Simulation summary

- Ca8Mg2In (No. 44), (010) surface, 8.8 Å thin film: HSE03 (remark: doubtful: it includes the strain energy of another functional's geometry) surface energy 0.50 J/m²
- Ni6AlCu (No. 12): r²SCAN+rVV10 density of states within about 0.4 eV of the Fermi level 0.879 states/eV per atom, spin polarisation near the Fermi level -60.19 %, largest spin moment on one atom 0.662 μB
- CuHgSI (No. 33), neutral interstitial sulfur, supercell size: 32 atoms, reference: pure elements: PET-OMat-S (machine-learned potential) formation energy 1.08 eV
- stannite-type Cu2HgGeS4, niobium substitutional on mercury, 1 in every 5 substituted: hybrid DFT (HSE06) calculated widest gap near the Fermi level 0.542 eV, calculated gap between filled and empty levels 0.542 eV, net spin moment of the cell 1 μB, largest spin moment on one atom 0.813 μB; vs experiment: undoped Cu2HgGeS4 (high-temperature orthorhombic, Pmn21): band gap 1.6 eV
- Ti2Au3 (P4/nmm), (100) surface, 8.4 Å film: DFT-PBEsol density of states within about 0.2 eV of the Fermi level 0.980 states/eV per atom, spin polarisation near the Fermi level 19.83 %, largest spin moment on one atom 1.020 μB
- YPt2Cu (No. 123), neutral yttrium-on-copper antisite, 32-atom host supercell: DFT (LDA) (remark: doubtful) density of states within about 0.4 eV of the Fermi level 0.262 states/eV per atom
- VW (No. 65), (100) surface, 13.8 Å thin film: r²SCAN+D3(BJ)-ATM calculated band gap 0.00 eV
- CaYZn4 (No. 71), neutral yttrium vacancy defect, supercell size: 24 atoms, reference: pure elements: hybrid DFT (HSE06) (remark: doubtful: it includes the strain energy of another functional's geometry) formation energy 3.07 eV
- Au2Cu3 (No. 166), (0001) surface, 10.7 Å thin film: DFT-PBEsol (remark: doubtful) work function 4.78 eV
- CdZn3S3Se (No. 156), neutral sulfur vacancy defect (next to 3 Cd and 1 Zn), 32-atom host supercell: TM calculated widest gap near the Fermi level 1.656 eV, calculated gap between filled and empty levels 1.656 eV
- K5AuP2 (No. 166), (11-20) surface, 13.9 Å thin film: DFT-PBEsol electron affinity 2.21 eV
- PtPd (No. 187), neutral palladium-on-platinum antisite, platinum-rich, 36 atoms/cell: optPBE-vdW (remark: doubtful: it includes the strain energy of another functional's geometry) formation energy -0.03 eV
- CsVP2S7 (No. 5), neutral sulfur-on-phosphorus antisite, 33-atom host supercell: hybrid DFT (HSE06) calculated widest gap near the Fermi level 1.298 eV, calculated gap between filled and empty levels 1.298 eV, net spin moment of the cell 5 μB, largest spin moment on one atom 1.842 μB
- Hf2TiSiC4 (No. 156), tantalum substitutional on titanium, 1 in every 4 substituted: BLYP (remark: doubtful) net spin moment of the cell 0.001 μB, largest spin moment on one atom 0.001 μB
- CoCu3Sn6 (No. 156): DFT-PBEsol volume 19.6 Å³ per atom
- Cs2KIrO6 (Fm-3m), S substituting for O, 1 in 24: DFT-PBEsol calculated widest gap near the Fermi level 0.303 eV, calculated gap between filled and empty levels 0.039 eV
- Mn2NiAl3 (No. 123), (110) surface, 7.8 Å thin film: DFT (LDA) work function 4.54 eV
- MgAu2Bi (P4/mmm): PET-OMat-S (machine-learned potential) elastic constant C44 26.50 GPa, Poisson's ratio (Hill average) 0.409
- HfSnS3Te (No. 156), arsenic substitutional on sulfur (site 2 of 3), 1 in every 12 substituted: r²SCAN+D3(BJ)+SOC density of states within about 0.4 eV of the Fermi level 0.219 states/eV per atom
- Y5AgZn2 (No. 69), neutral yttrium vacancy defect (15-fold site), supercell size: 32 atoms, reference: pure elements: DFT (r2SCAN) formation energy 2.26 eV
- Ge2Bi2Se5, bromine substitutional on selenium (next to 3 Bi) in a sheet, with 20% bromine: DFT-PBEsol (remark: doubtful) work function 4.45 eV
- ScHfCu, film with its surfaces parallel to the (100) planes, around 8 angstroms thick, outermost copper swapped out for nickel: DFT-PBEsol mean distance to the nearest neighbour 2.666 Å, height between the outermost atoms 6.136 Å, distance from a replaced site to the nearest atom of the rest of the film 2.541 Å
- LiMgH3 (No. 148), zinc substitutional on lithium, 1 in every 8 substituted: DFT (r2SCAN) (remark: doubtful: the moment doesn't fit the electron count, so bands are partly filled on this k-mesh) net spin moment of the cell 0.850 μB, largest spin moment on one atom 0.228 μB
- NiAs-type PtSn, gold substitutional on tin, 1 in every 16 substituted: DFT (r2SCAN) substitution energy 1.15 eV
- Ti8SiGeC4S2 (No. 44): DFT-PBEsol volume 12.5 Å³ per atom
- Cu4Sn3Pb5 (No. 215): PET-OMat-S (machine-learned potential) formation energy 0.11 eV per atom
- monoclinic CaGe2O5, chromium substitutional on germanium (6-fold site), 1 in every 8 substituted: DFT-PBEsol net spin moment of the cell 2 μB, largest spin moment on one atom 1.689 μB
- RbReO4 (I41/a), (001) surface, 16.2 Å film: BEEF-vdW electron affinity 3.43 eV
- Si2CN4 (No. 7), magnesium substitutional on silicon, 1 in every 8 substituted: WC (remark: doubtful: it includes the strain energy of another functional's geometry) substitution energy 4.16 eV
- K2Ca2SbBi (No. 99), neutral antimony-on-bismuth antisite, supercell size: 24 atoms, reference: pure elements: DFT (LDA) (remark: doubtful: it includes the strain energy of another functional's geometry) formation energy -0.19 eV
- Fe5CoPd3Pt (Pmm2): EAM (force field) shear modulus (Hill average) 51.30 GPa, Young's modulus (Hill average) 139.9 GPa, highest zone-centre vibration of the computed cell 253.6 cm⁻¹, energy of mixing from Fe5CoPt4 and Fe5CoPd4 in the Pmmm structure 8.726 meV/atom, Poisson's ratio (Hill average) 0.364, longitudinal speed of sound in a polycrystal 4.670 km/s
- YbPtSb (F-43m), (110) surface, 9.2 Å film: SOGGA density of states within about 0.2 eV of the Fermi level 0.682 states/eV per atom